When Cu on Zn's site next to Na on Zn's site in wurtzite ZnO in P63mc (charge 0, spin 1, about Cs symmetry, nucleus: Cu with 4 O at 1.84 to 1.93 Å, part of the defect and with the most spin) is calculated with r2SCAN on HSE06 geometries (remark: transition-metal guests' couplings missed their lab check; the orbital term is left out, and may be large), the ⁶³Cu anisotropic hyperfine constant b (A∥ = a + 2b) is -36.8 MHz.

When Y on Hf's site next to interstitial Cu in monoclinic HfO2 in P21/c (charge +1, spin 1/2, about C1 symmetry, nucleus: Cu with 4 O at 1.90 to 1.92 Å and 2 Hf at 2.55 Å, part of the defect and with the most spin) is calculated with PBEsol on HSE06 geometries (remark: transition-metal guests' couplings missed their lab check; the orbital term is left out, and may be large), the ⁶³Cu anisotropic hyperfine constant b (A∥ = a + 2b) is -202 MHz.